First-principles data

A Sc<sub>Hf</sub> center in Be<sub>2</sub>Hf (space group P6/mmm) (1 out of 12) was studied in MS-PBEl, where its DOS within ~0.4 eV of E<sub>F</sub> equals 0.554 states/eV per atom. A neutral Hf vacancy in a sheet of HfZrNbS6 (36-atom cell) was studied in DFT (r2SCAN), where its DOS within ~0.4 eV of E<sub>F</sub> equals 0.024 states/eV per atom. ZrNiCuZn (space group F-43m) was studied in DFT-PBEsol, where its DOS within ~0.4 eV of E<sub>F</sub> equals 0.685 states/eV per atom. A Se<sub>O</sub> center (next to 6 Ba) in Ba<sub>3</sub>NiO<sub>4</sub> (space group R-3c) (1 out of 16) was studied in PBE0, where its calculated largest eigenvalue gap in the neighborhood of the Fermi level equals 3.956 eV, its calculated energy gap between occupied and unoccupied states equals 3.956 eV, its total magnetization of the cell equals 8 Bohr magnetons and its maximum site-projected spin moment equals 1.560 Bohr magnetons. Within DFT (r2SCAN), a (110) slab of Ag<sub>2</sub>BiSbSe<sub>4</sub> (space group Imma) (thickness t = 8.6 Å) is found to have an electron affinity χ of 4.18 eV. Within DFT-PBEsol, Hg<sub>6</sub>ZnCdTe<sub>8</sub> (space group P1) is found to have an energy relative to the composition-weighted average of Hg<sub>3</sub>ZnTe<sub>4</sub> and Hg<sub>3</sub>CdTe<sub>4</sub> in their Pc forms of 0.469 meV atom⁻¹. Within PBEsol+DMFT, Mg<sub>7</sub>TiH<sub>16</sub> (space group Fm-3m) is found to have a largest screened d-shell local moment in the paramagnetic phase of 1.506 Bohr magnetons and a largest instantaneous d-electron local moment of 2.049 Bohr magnetons. Within DFT-PBEsol, Pb<sub>3</sub>ZrTi<sub>2</sub>O<sub>9</sub> (space group Pm) is found to have a calculated largest eigenvalue gap in the neighborhood of the Fermi level of 2.003 eV and a calculated energy gap between occupied and unoccupied states of 2.003 eV. RbNa<sub>2</sub>Au<sub>3</sub>Sb<sub>2</sub> (space group R-3m) was studied in SOGGA11, where its m<sub>h</sub>* (harmonic average over directions) equals 0.144 mₑ, its polycrystalline shear modulus in the Voigt-Reuss-Hill approximation equals 14.67 GPa, its Hill-averaged Young's modulus equals 36.33 GPa, its elastic modulus C<sub>11</sub> equals 41.06 GPa, its elastic modulus C<sub>12</sub> equals 15.39 GPa and its elastic modulus C<sub>13</sub> equals 13.95 GPa. An Al<sub>B</sub> center in Ca<sub>3</sub>BSbO<sub>3</sub> (space group P6<sub>3</sub>/mmc) (1 out of 6) was studied in r2SCAN+D3(BJ)-ATM, where its substitutional energy equals 1.08 eV. A 2D sheet of AlGeTe<sub>3</sub> (space group Cmc2<sub>1</sub>) (1 monolayer) was studied in rev-vdW-DF2, where its work function equals 5.26 eV. B<sub>6</sub>P<sub>5</sub>N (space group P-62m) was studied in r2SCAN+rVV10, where its electron band mass equals 0.21 mₑ.